First-principles data

Crystal & System & Functional & Remark & Result \\
\hline
amorphous organosilicate dielectric (SiCOH) averaging 0.33 methyl groups per silicon atom (simulated as Si$_{30}$C$_{10}$O$_{55}$H$_{30}$) & one HF molecule & transition-state theory on r2SCAN on r2SCAN+rVV10 geometries & not checked against measurements; the glass is a bond-switching model; uncertain by an order of magnitude or more; a real film may be far more permeable; in some cells a lower path may be missing, or the gas only turns or shifts at the saddle & log10 of the permeation coefficient in mol/(m·s·Pa) (low-pressure limit, 200 °C, median of 5 cells) -13.0; log10 of the permeation coefficient in mol/(m·s·Pa) (low-pressure limit, 400 °C, median of 5 cells) -13.2 \\
P-doped silica glass (PSG, atomic P/Si = 1/8, Si$_{32}$P$_{4}$O$_{74}$ supercell) & one HCl molecule & transition-state theory on r2SCAN+rVV10 & not checked against measurements; the glass is a bond-switching model; for the intact gas, which may also react with the glass; uncertain by an order of magnitude or more; a real film may be far more permeable; in some cells a lower path may be missing & log10 of the permeation coefficient in mol/(m·s·Pa) (low-pressure limit, 200 °C, median of 5 cells) -27.2; log10 of the permeation coefficient in mol/(m·s·Pa) (low-pressure limit, 400 °C, median of 5 cells) -23.5; log10 of the permeation coefficient in mol/(m·s·Pa) (low-pressure limit, 900 °C, median of 5 cells) -19.7 \\
densified vitreous SiO$_{2}$ & one NO molecule, passing through one cell's bottleneck ring (8 Si, 8 O), centered 1.93 Å from the nearest glass atom before insertion, nearest contact O···O = 2.39 Å & transition-state theory on r2SCAN+rVV10 & not checked against measurements; the glass is a bond-switching model; the search can miss sites where the gas takes an electron or reacts; uncertain by an order of magnitude or more; a real film may be far more permeable & common logarithm of that cell's permeation coefficient in mol/(m s Pa) for a dilute gas at 25 °C -32.0; common logarithm of that cell's permeation coefficient in mol/(m s Pa) for a dilute gas at 200 °C -26.0; common logarithm of that cell's permeation coefficient in mol/(m s Pa) for a dilute gas at 400 °C -22.9; common logarithm of that cell's permeation coefficient in mol/(m s Pa) for a dilute gas at 900 °C -19.7 \\
glassy Si$_{4}$O$_{5}$N$_{2}$ & one CO2 molecule, bottleneck of a single cell, ring of 7 Si + 3 N + 4 O, center 2.2 Å from nearest unperturbed host atom, min. contact O–O 2.42 Å & transition-state theory on r2SCAN+rVV10 & not checked against measurements; a learned potential made the glass; for the intact gas, which may also react with the glass; uncertain by an order of magnitude or more; a real film may be far more permeable & common logarithm of that cell's permeation coefficient in mol/(m s Pa) for a dilute gas at 25 °C -59.8; common logarithm of that cell's permeation coefficient in mol/(m s Pa) for a dilute gas at 200 °C -43.8; common logarithm of that cell's permeation coefficient in mol/(m s Pa) for a dilute gas at 400 °C -35.6; common logarithm of that cell's permeation coefficient in mol/(m s Pa) for a dilute gas at 900 °C -27.2 \\
OSG (SiCOH) with two methyl groups per three Si atoms (modeled as Si$_{27}$C$_{18}$O$_{45}$H$_{54}$) & one Kr atom & transition-state theory on rev-vdW-DF2 on r2SCAN+rVV10 geometries & not checked against measurements; the glass is a bond-switching model; uncertain by an order of magnitude or more; a real film may be far more permeable; in some cells one of the path's saddles is unconfirmed, so the barrier may be too low & log10 of the permeation coefficient in mol/(m·s·Pa) (low-pressure limit, 25 °C, median of 5 cells) -20.1; log10 of the permeation coefficient in mol/(m·s·Pa) (low-pressure limit, 200 °C, median of 5 cells) -17.8; log10 of the permeation coefficient in mol/(m·s·Pa) (low-pressure limit, 400 °C, median of 5 cells) -16.6 \\
F-doped silicon oxide (SiOF) with 7 at.% F (amorphous Si$_{36}$F$_{8}$O$_{68}$ model) & one H2O molecule & transition-state theory on rev-vdW-DF2 on r2SCAN+rVV10 geometries & not checked against measurements; the glass is a bond-switching model; may hold only below about 10^4 Pa; uncertain by an order of magnitude or more; a real film may be far more permeable; in some cells one of the path's saddles is unconfirmed, so the barrier may be too low & log10 of the permeation coefficient in mol/(m·s·Pa) (low-pressure limit, 25 °C, median of 5 cells) -17.1 \\
hydrogenated amorphous silicon carbonitride (a-SiCN:H, 39 at.% H, Si$_{36}$N$_{22}$C$_{28}$H$_{54}$ cell) & one HF molecule, at the diffusion bottleneck of one model cell, within a ring of 13 silicon, 10 carbon and 3 nitrogen atoms, centred 2 Å from the nearest atom of the undistorted glass, with a closest contact of 1.58 Å between H and H & transition-state theory on r2SCAN+rVV10 & not checked against measurements; the glass is a bond-switching model; may hold only below about 10^-1 Pa; for the intact gas, which may also react with the glass; uncertain by an order of magnitude or more; a real film may be far more permeable & common logarithm of that cell's permeation coefficient in mol/(m s Pa) for a dilute gas at 25 °C -15.4 \\
silicon-rich amorphous SiN:H network in which H makes up 13% of the atoms (Si$_{52}$N$_{56}$H$_{16}$ cell) & one H2O molecule, at the bottleneck of one simulation cell, in a ring of 8 Si and 6 N, centered 1.73 Å from the nearest atom of the unperturbed glass, shortest contact H–H 1.19 Å & transition-state theory on r2SCAN+rVV10 & not checked against measurements; the glass is a bond-switching model; may hold only below about 10^4 Pa; for the intact gas, which may also react with the glass; uncertain by an order of magnitude or more; a real film may be far more permeable & common logarithm of that cell's permeation coefficient in mol/(m s Pa) for a dilute gas at 25 °C -88.0 \\
amorphous Si$_{36}$O$_{75}$H$_{6}$ cell representing SiO$_{2}$ with one OH per six silicon atoms & one Xe atom, in the limiting constriction of one cell, whose centre lies 1.1 Å from the nearest atom of the undistorted network, shortest contact 2.69 Å for Xe···H & transition-state theory on r2SCAN+rVV10 & not checked against measurements; the glass is a bond-switching model; uncertain by an order of magnitude or more; a real film may be far more permeable & common logarithm of that cell's permeation coefficient in mol/(m s Pa) for a dilute gas at 25 °C -37.4; common logarithm of that cell's permeation coefficient in mol/(m s Pa) for a dilute gas at 200 °C -28.9; common logarithm of that cell's permeation coefficient in mol/(m s Pa) for a dilute gas at 400 °C -24.5 \\
a-C:H with 36 at.% H (modeled as C$_{96}$H$_{54}$) & one NH3 molecule & transition-state theory on PBE0-D3(BJ) on r2SCAN+rVV10 geometries & not checked against measurements; the glass is a bond-switching model; may hold only below about 10^4 Pa; for the intact gas, which may also react with the glass; uncertain by an order of magnitude or more; a real film may be far more permeable & log10 of the permeation coefficient in mol/(m·s·Pa) (low-pressure limit, 25 °C, median of 5 cells) -42.6 \\
glassy Al$_{2}$SiO$_{5}$ & one Ar atom & transition-state theory on rev-vdW-DF2 on r2SCAN+rVV10 geometries & not checked against measurements; a learned potential made the glass; uncertain by an order of magnitude or more; a real film may be far more permeable & log10 of the permeation coefficient in mol/(m·s·Pa) (low-pressure limit, 25 °C, median of 5 cells) -67.3; log10 of the permeation coefficient in mol/(m·s·Pa) (low-pressure limit, 200 °C, median of 5 cells) -47.8; log10 of the permeation coefficient in mol/(m·s·Pa) (low-pressure limit, 400 °C, median of 5 cells) -37.9; log10 of the permeation coefficient in mol/(m·s·Pa) (low-pressure limit, 900 °C, median of 5 cells) -27.8 \\
hydrogenated amorphous silicon carbonitride (a-SiCN:H, 21 at.% H, Si$_{46}$N$_{32}$C$_{26}$H$_{28}$ cell) & one HF molecule & transition-state theory on r2SCAN+rVV10 & not checked against measurements; the glass is a bond-switching model; may hold only below about 10^-1 Pa; for the intact gas, which may also react with the glass; may be too low, as a cell with no path isn't counted; uncertain by an order of magnitude or more; a real film may be far more permeable; in some cells the gas reacts beyond the saddle, or one of the path's saddles is unconfirmed, so the barrier may be too low & log10 of the permeation coefficient in mol/(m·s·Pa) (low-pressure limit, 25 °C, median of 3 cells) -21.0 \\